Formula  System  Functional  Remark  Result
H-terminated Ge(111) (one H per surface Ge atom)  etch step (*Ge)GeHCl2 + HCl(g) → *GeH + GeHCl3(g) (HCl breaking the last Ge-Ge back bond), computational cell spanning 1.25 nm² in the surface plane  HSE06-D3(BJ)//r2SCAN+rVV10  not checked against measurements  adsorption energy of the pre-reaction complex (negative if exothermic) -0.27 eV; ΔE$_{rxn}$ with reactants and products at infinite separation 0.36 eV; ΔE$_{rxn}$ from isolated reactants to adsorbed products (before desorption) -0.06 eV; desorption energy of the gas-phase product 0.42 eV
SiO$_2$(101) (α-cristobalite, 4.9 single silanols/nm²)  reaction O-H* + Sn(iPr)(NMe2)3 → O-Sn(iPr)(NMe2)2* + HNMe2 (first ligand exchange), calculated in a cell of 1.63 square nanometers  RPBE//r2SCAN+rVV10  not checked against measurements  energy of adsorption of the unreacted species (exothermic taken as negative) 0.14 eV; reaction energy at the best site found, after byproduct desorption and relative to the separated reactants -0.49 eV